At the LAK level, HfTiV2O8 in Imm2 (-0.8% biaxial strain parallel to (001)) shows a net magnetic moment μ of 0.17 μ_B/atom.
According to PBEsol, Ni3AuCu2Sn2 in Pm (+2.4% biaxial strain parallel to (001)) has a theoretical band gap of 0.00 eV.
At the PBE0+D3(BJ)-ATM level, Mg3ZnO4 in P4/mmm (under 5 GPa pressure) shows a theoretical minimum direct energy gap of 6.332 eV.
According to HSEsol, BiVSe4 in P21/m (started as P21) (remark: doubtful: it includes the strain energy of another functional's geometry) has a total energy with respect to the Cmcm structure of -38.57 meV atom⁻¹.
At the MS2 level, GaAl7As4Sb4 in Cm shows an average electron effective mass of 0.17 m_e.
According to PW91, In2CO in R-3m has a N(E) within ~0.2 eV of EF of 0.201 states/eV per atom and a mean magnitude of the group velocity on the Fermi surface of 4.831 10⁵ m/s.
According to PET-OMAD-S (machine-learned potential), Sn3SeTe2 in P-3m1 (+1.2% biaxial strain parallel to (0001)) has a V/N of 29.6 Å³ per atom.
At the mBJ level, Cd4HgSSe4 in R3m shows a theoretical band gap of 1.26 eV.
According to PBEsol+D3(BJ), an ultrathin sheet of CdZnI4 has a harmonic mean of the directional hole effective masses of 0.510 m_e and a mean 2D Young's modulus of 33.21 N/m.
At the r²SCAN level, CaCdAsI in Pmm2 (under 1 GPa pressure) (remark: doubtful) shows a harmonic mean of the directional hole effective masses of 1.747 m_e.
According to rev-vdW-DF2, FeVN2Cl2 in P-6m2 ([1-100] axis strained uniaxially by +1%) has a net magnetic moment μ of 0.75 μ_B/atom.
At the r²SCAN level, LiHTa2O6 in R3 (remark: doubtful) shows an average electron effective mass of 1.43 m_e.
According to PBEsol, NaCuSe in P4/nmm ([110] axis strained uniaxially by -1.2%) has a lowest zone-centre optic mode frequency (negative when imaginary) of 48.42 cm-1.
At the PET-MAD-S 1.6+D3(BJ) (machine-learned potential) level, In4Se3S in P3m1 (-1.5% biaxial strain in the (0001) plane) shows a strain energy of 3.729 meV atom⁻¹ and a mean in-plane stress σ∥ (positive = tensile) of -1.437 GPa.
According to PBEsol, Y2PF3 in Cmmm has a bulk modulus B0 of 67 GPa.
At the PBEsol level, spinel Sn3N4 in Fd-3m (remark: doubtful) shows a harmonic mean of the directional hole effective masses of 0.793 m_e.
According to PBEsol, AgRhPtBi in F-43m has a density ρ of 14.68 g cm⁻³, a mean nearest-neighbour (NN) spacing of 2.827 Å, a lattice constant a of 6.528 Å and a mean distance between the silver site and the 8 closest atoms of 2.827 Å.
At the PBEsol level, Co2Cd2N in Cmmm (remark: not the ground state) shows a theoretical band gap of 0.00 eV.
According to PBEsol, L11 NiCu in R-3m (under 1.5 GPa pressure) (remark: without LO-TO splitting) has a highest optical phonon frequency at Γ of 302 cm-1.
At the SevenNet-0 (machine-learned potential) level, CdTi2SnO6 in R3 shows a ΔHf of -2.29 eV per atom.
According to SevenNet-l3i5 (machine-learned potential), SrNb2C2 in P2/m has a V/N of 17.9 Å³ per atom.
At the r²SCAN level, NiZnInSn in P3m1 shows a theoretical band gap of 0.00 eV.
According to LDA, GaSb2P2As in P3m1 (on the lattice of GaAl2P2As) has a N(E) within ~0.2 eV of EF of 0.349 states/eV per atom.
At the r²SCAN level, NaHTeO4 in P21/c shows a ΔHf of -1.22 eV per atom.